an O vacancy near the interface of orthorhombic HfO2(100) on amorphous SiO2, 4.5 Å into the orthorhombic HfO2 from interface 2, at a site bonded to 3 Hf by HSE06 (remark: one site in one model) -> total spin moment in charge state 0 0.00 μ_B, d_min(Hf–Hf) across the vacancy, q = 0 3.42 angstrom